DFT results

We ran r²SCAN on Ba₂NbVRe₂O₁₄ (R3, #146) and found that its shear modulus is 24 GPa and its Young's modulus is 65 GPa. When Ba₂MgB₆O₁₂ (R-3, #148) is calculated with r²SCAN, the shear modulus is 35 GPa and the Young's modulus is 89 GPa. When α-VO(SO₄) (P4/n, #85) is calculated with r²SCAN, the shear modulus is 49 GPa and the Young's modulus is 110 GPa. We ran r²SCAN on NiIr₃ (P6₃/mmc, #194) and found that its shear modulus is 126 GPa and its Young's modulus is 335 GPa. When In₂SbAs (P2₁2₁2₁, #19) is calculated with r²SCAN+rVV10, the shear modulus is 21 GPa and the Young's modulus is 50 GPa. When TaNi₅Be₂ (P4/nmm, #129) is calculated with r²SCAN, the shear modulus is 118 GPa and the Young's modulus is 301 GPa. We ran r²SCAN+rVV10 on Rb₂Ge₂SiO₇ (P2₁, #4) and found that its shear modulus is 34 GPa and its Young's modulus is 86 GPa. We ran r²SCAN+rVV10 on CsLa2Y2Te5 (P63/mmc) and found that its shear modulus is 21 GPa and its Young's modulus is 55 GPa. We ran r²SCAN+rVV10 on Cs2MgCl4 (I4/mmm) and found that its shear modulus is 8 GPa and its Young's modulus is 23 GPa. We ran r²SCAN on MgGeP2 (Pna21) and found that its shear modulus is 35 GPa and its Young's modulus is 89 GPa. We ran r²SCAN on Ti₃Al₇Ge₂ (C2/m, #12) and found that its shear modulus is 94 GPa and its Young's modulus is 223 GPa. When Zn₉Se₈Cl₂ (Pm, #6) is calculated with r²SCAN+rVV10, the shear modulus is 23 GPa and the Young's modulus is 59 GPa. We ran PBEsol on NaReN₂F (P4/mmm, #123) and found that its shear modulus is 87 GPa and its Young's modulus is 225 GPa. We ran r²SCAN on MnP-type IrSi (Pnma) and found that its shear modulus is 96 GPa and its Young's modulus is 252 GPa. When Sc4Ru2ZnGa (P4/mmm) is calculated with r²SCAN, the shear modulus is 46 GPa and the Young's modulus is 122 GPa. When Ca₄Lu₂O₇ (Cmcm, #63) is calculated with r²SCAN, the shear modulus is 61 GPa and the Young's modulus is 158 GPa.